DFT results

r²SCAN predicts that the (211) facet of LaNiSn [Pnma] (no spin) has a specific surface energy of 0.97 J/m2.

r²SCAN+rVV10 predicts that the (100) facet of LaBi₂ [I4/mmm] has a specific surface energy of 0.67 J/m2.